Simulation summary

GeSi₂S₆ [C222]; PBEsol; m_e* 0.39 m_0
MoSeTe [P6̄m2]; vdW-DF (remark: doubtful: the gap is so narrow that the bands may be inverted); m_e* 0.80 m_0